Computed values

Within derived from HSE06, and from a hydrogen-like model (on r2SCAN's band mass), and from the study of a defect (r2SCAN, against HSE06's band edges), P on Ge's site in Sr4Be4Ge19 (I-43m) is found to have a formation energy of ionized P with the Fermi level at the conduction band minimum of -0.06 eV. Within derived from HSE06, and from a hydrogen-like model (on r2SCAN's band mass), and from the study of a defect (r2SCAN, against HSE06's band edges), P on Ge's site in Ba4Zn4Ge19 (I-43m) is found to have a formation energy of ionized P with the Fermi level at the conduction band minimum of 0.03 eV.